Simulation summary

ordered Cd0.75Mg0.25Se in I-42m / DFT-r2SCAN (remark: without LO-TO splitting) / highest optical phonon frequency at Γ: 279 cm⁻¹
La2Co4AsP3 in Amm2 / DFT-PBEsol (remark: without LO-TO splitting) / highest optical phonon frequency at Γ: 384 cm⁻¹
CF5NS2 in P-1, at 2 GPa / MACE-MPA-0+D3(BJ) (machine-learned potential) (remark: without LO-TO splitting) / highest optical phonon frequency at Γ: 1909 cm⁻¹
BaScZn in P4/mmm / DFT-PBEsol (remark: without LO-TO splitting) / highest optical phonon frequency at Γ: 192 cm⁻¹
CaMgS2 in Cmcm / DFT-r2SCAN (remark: without LO-TO splitting) / highest optical phonon frequency at Γ: 386 cm⁻¹
In4GaAsSb4 in Imm2, -2.4% biaxial strain parallel to (001) / DFT-PBEsol (remark: without LO-TO splitting) / highest optical phonon frequency at Γ: 213 cm⁻¹
Rb2NaTlI4 in P2/m / DFT-PBEsol (remark: without LO-TO splitting) / highest optical phonon frequency at Γ: 112 cm⁻¹
Sn4SiGe3 in Pmm2, +2.25% shear strain between [001] and [100] / DFT-PBEsol (remark: without LO-TO splitting) / highest optical phonon frequency at Γ: 331 cm⁻¹
SrS3 in Aea2 / PBEsol+D3(BJ) (remark: without LO-TO splitting) / highest optical phonon frequency at Γ: 464 cm⁻¹
BaIrGe2 in R-3m / DFT-r2SCAN (remark: without LO-TO splitting) / highest optical phonon frequency at Γ: 191 cm⁻¹
La2SbTe in R-3m / SevenNet-l3i5 (machine-learned potential) (remark: without LO-TO splitting) / highest optical phonon frequency at Γ: 126 cm⁻¹
In2SbAlAs4 in R3m / PET-OMAD-S (machine-learned potential) (remark: without LO-TO splitting) / highest optical phonon frequency at Γ: 336 cm⁻¹
ilmenite-type ZnGeO3 in R-3 / DFT-PBEsol (remark: without LO-TO splitting) / highest optical phonon frequency at Γ: 676 cm⁻¹
α-zinc pyrovanadate / DFT-r2SCAN (remark: without LO-TO splitting) / highest optical phonon frequency at Γ: 980 cm⁻¹
GaAlIn2NAs3 in Pmm2 / DFT-PBEsol (remark: without LO-TO splitting) / highest optical phonon frequency at Γ: 492 cm⁻¹
Ti3MoRu2 in P4/mmm / PET-OMat-S (machine-learned potential) (remark: without LO-TO splitting) / highest optical phonon frequency at Γ: 332 cm⁻¹